Q: What does LDA give for the (100) surface of CaMoS2Cl [I-4m2] (5.7 Å film)?
A: The work function is 4.56 eV.

Q: What does rev-vdW-DF2 give for a nanosheet of FeS [P4/nmm] (3-layer slab) (remark: doubtful)?
A: The work function is 5.05 eV.

Task: estimate the PBE result for the (111) Au surface [Fm-3m] (21.6 Å thin film).
Answer: work function 5.18 eV
Experiment gives it a work function of 5.3 eV (single crystal, (111) face).

Task: estimate the PBE+rVV10L result for the (111) bcc Fe surface (8.9 Å thin film) (remark: doubtful: it includes the strain energy of another functional's geometry).
Answer: surface energy 3.16 J/m2
Experimentally, Fe (Im-3m) has a mean surface energy of 2.1 J/m² (generally measured just below the melting point).

Task: estimate the vdW-DF2 result for the (010) ordered In0.5Ga0.5N surface [Cm] (8.4 Å thin film) (remark: doubtful: it includes the strain energy of another functional's geometry).
Answer: surface energy 1.37 J/m2

Q: What does SevenNet-0 (machine-learned potential) give for chlorine at the oxygen position (ClO) (next to 2 Si and 1 Zn) in ZnSiO3 [C2/m] (1 of 18 replaced)?
A: The substitution energy is 3.05 eV.

Task: estimate the PET-OMat-S (machine-learned potential) result for chalcopyrite MgSiAs2 [I-42d].
Answer: shear modulus (Hill average) 29.02 GPa, Young's modulus (Hill average) 74.53 GPa, elastic constant C11 91.97 GPa, elastic constant C12 41.68 GPa, elastic constant C13 45.89 GPa and elastic constant C33 70.39 GPa

Q: What does PET-MAD-S 1.6 (machine-learned potential) give for the (010) HfTa2NbO8 surface [Imm2] (10.5 Å thin film)?
A: The surface energy is 1.17 J/m2.